atomic I adsorbed on Ni-terminated δ-Ni2Si(100) (axes b < a < c) precovered with 2.9 CH2CHCH2 per nm² (1.05 nm² cell) was studied in r2SCAN+rVV10//rev-vdW-DF2 (remark: the same calculation in rev-vdW-DF2 missed its lab check on clean surfaces; the layer rearranges into a higher form than its reference, and a lower one may exist), where its adsorption energy, with more negative values meaning stronger binding equals -2.68 eV and its ΔE$_{ads}$ relative to the clean surface (positive = weaker adsorption) equals 0.56 eV. Within RPBE, Mg at the Σ9 (114)[1-10] symmetric tilt grain boundary in fcc Cu (one solute atom per 1.08 nm²) (remark: only its sign in r2SCAN was checked against measurements) is found to have an effect of solute on work of separation, per solute atom, Rice-Wang (positive = cohesion-enhancing, negative = embrittling), without solute rearrangement to other surface sites of -0.01 eV.